{"formula": "V5As3", "sg": "Pnma", "xc": "r2SCAN", "V/N [Å³ per atom]": 15.0}
{"formula": "Cr2Ni9Ga", "sg": "P4/mmm", "xc": "r2SCAN", "ρλ along the worst axis [×10⁻¹⁶ Ω m²]": 22.6, "spin polarization of the current [%]": 24}
{"formula": "AcCrPuO6", "sg": "P-31c", "xc": "r²SCAN+U", "3d-projected electron count per Cr site in the occupied bands": 4.0, "occupied Cr 3d band center relative to the valence band maximum [eV]": -2.37, "6d-projected electron count per Ac site in the occupied bands": 0.9, "occupied Ac 6d band center relative to the valence band maximum [eV]": -3.54, "5f-projected electron count per Ac site in the occupied bands": 0.4, "occupied Ac 5f band center relative to the valence band maximum [eV]": -2.85}
{"formula": "YFe2GeC", "sg": "Cmcm", "xc": "r2SCAN", "ωp [eV]": 2.01, "square root of the mean-square Fermi velocity [×10⁵ m/s]": 2.96, "bulk resistivity × electron mean free path [×10⁻¹⁶ Ω m²]": 38.6, "plasma frequency along the direction where it is lowest [eV]": 1.70, "ωp,max [eV]": 2.33, "resistivity × MFP along the best axis [×10⁻¹⁶ Ω m²]": 29.7}
{"formula": "TbPdGa", "sg": "Pnma", "xc": "r2SCAN", "magnitude of CQ(Ga) [MHz]": 27.8, "maximum gallium nuclear quadrupole resonance (NQR) frequency [MHz]": 13.9}
{"formula": "SrAgTe2Se4", "sg": "I-42m", "xc": "r²SCAN+rVV10", "lightness (L*)": 76, "a* value": 0.00, "b*": 9, "chroma C*": 9}
{"formula": "Ti9Zn2Ga", "sg": "P4/mmm", "xc": "r2SCAN", "maximum sphere-projected spin moment [μB]": 0.61, "min E(other magnetic orders) − min E(altermagnetic orders) [meV per magnetic atom]": -7.8}
{"formula": "Ag2I2Cl5", "sg": "C2/m", "xc": "r²SCAN+rVV10", "Ag 4d partial density of states at the Fermi level per eV per Ag atom": 0.55, "I 5p partial density of states at the Fermi level per eV per I atom": 0.45, "Cl 3p partial density of states at the Fermi level per eV per Cl atom": 0.29}
{"formula": "YMoN3", "sg": "C2/c", "xc": "r2SCAN", "mh at 2° to [001] [m_0]": 0.54, "hole effective mass mh* at 2° from the (100) normal [m_0]": 1.8, "hole mass along the b-axis [m_0]": 2.7}
{"formula": "Sc3ZnN", "sg": "Cmcm", "xc": "r2SCAN", "principal EFG component Vzz at the Zn site [×10²¹ V/m²]": 6.14, "Zn-site field-gradient asymmetry parameter": 0.02, "magnitude of CQ(Zn) [MHz]": 18.1, "maximum zinc nuclear quadrupole resonance (NQR) frequency [MHz]": 5.43, "principal EFG component Vzz at the N site [×10²¹ V/m²]": -0.31, "N-site field-gradient asymmetry parameter": 0.70}
{"formula": "Y3Ru3InGa8", "sg": "Pm-3m", "xc": "r2SCAN", "Re(ε) at 633 nm": 1.8, "imaginary part of the relative permittivity at 633 nm": 24}
{"formula": "LaMg5Ga3", "sg": "Cmcm", "xc": "r2SCAN", "lightness (L*)": 83, "a* value": 0.00, "b*": -1, "chroma C*": 1}
{"formula": "Y8Sn3GeTe4", "sg": "R-3m", "xc": "r²SCAN+rVV10", "5p-projected electron count per Te site in the occupied bands": 4.6, "barycentre of the filled part of the Te 5p band referenced to the Fermi energy [eV]": -3.63}
{"formula": "Ho3Co2Ge4", "sg": "C2/m", "xc": "r2SCAN", "first-neighbor distance r(Co–Ge) [Å]": 2.34, "first-neighbor distance r(Ho–Co) [Å]": 2.87, "first-neighbor distance r(Ho–Ge) [Å]": 2.95}
{"formula": "Ni8RuTe8", "sg": "Fm-3m", "xc": "r2SCAN", "DOS(EF) (with SOC) [per eV per atom]": 0.69}
{"formula": "Rb4CaCd3Br12", "sg": "Im-3m", "xc": "r²SCAN+rVV10", "principal EFG component Vzz at the Rb site [×10²¹ V/m²]": 0.35, "Rb-site field-gradient asymmetry parameter": 0.00, "magnitude of CQ(Rb) [MHz]": 1.11, "maximum rubidium nuclear quadrupole resonance (NQR) frequency [MHz]": 0.557, "principal EFG component Vzz at the Ca site [×10²¹ V/m²]": 0.00, "principal EFG component Vzz at the Cd site [×10²¹ V/m²]": -1.97}
{"formula": "Ti3VS4", "sg": "P2/m", "xc": "r²SCAN+SOC", "spin magnetisation [T]": 0.08}
{"formula": "Sc3PdN", "sg": "Cmcm", "xc": "r2SCAN", "net magnetic moment μ [μB per atom]": 0.14}
{"formula": "Sc3Ir2PdSn3", "sg": "P-62m", "xc": "r2SCAN", "3d-projected electron count per Sc site in the occupied bands": 1.9, "barycentre of the filled part of the Sc 3d band referenced to the Fermi energy [eV]": -2.32, "5d-projected electron count per Ir site in the occupied bands": 8.1, "barycentre of the filled part of the Ir 5d band referenced to the Fermi energy [eV]": -2.67, "4d-projected electron count per Pd site in the occupied bands": 9.3, "barycentre of the filled part of the Pd 4d band referenced to the Fermi energy [eV]": -4.09}
{"formula": "C6H14N8O2", "sg": "C2/c", "xc": "r²SCAN+rVV10", "second-order elastic constant C11 [GPa]": 20.6, "second-order elastic constant C12 [GPa]": 2.3, "second-order elastic constant C13 [GPa]": 7.0, "second-order elastic constant C22 [GPa]": 53.2, "second-order elastic constant C23 [GPa]": 24.8, "second-order elastic constant C33 [GPa]": 39.0}
{"formula": "SrPd4O8", "sg": "R-3m", "xc": "r2SCAN", "incompressibility [GPa]": 84}
{"formula": "Ta8W2Mo", "sg": "C2/m", "xc": "r2SCAN", "width of the photon-energy range with hyperbolic dispersion [eV]": 0.00, "average interband ε₂ between 800 and 2500 nm": 40}
{"formula": "Mn5Ru6Ge", "sg": "Cmmm", "xc": "r2SCAN", "electronic DOS at the Fermi energy [per eV per atom]": 0.47}
{"formula": "CaYIn", "sg": "P63/mmc", "xc": "r2SCAN", "position of the reflectivity dip [nm]": 700, "minimum reflectance of the dip [%]": 58}